CHGNet 0.3.0 (machine-learned potential) predicts that In₂AlAs₂Sb (space group Imm2) (uniaxially strained by -1% along [001]) has a volume of 29.5 Å³/atom.